At the SCAN+rVV10 level, cubic Ta-Rh-Ni compound TaRhNi₄ [F4̄3m, No. 216] (remark: doubtful: it includes the strain energy of another functional's geometry) shows a heat of formation of -0.28 eV atom⁻¹.
At the rMS-RPBEl level, rhombohedral YZnSbO [R3̄m, No. 166] shows a heat of formation of -1.56 eV atom⁻¹.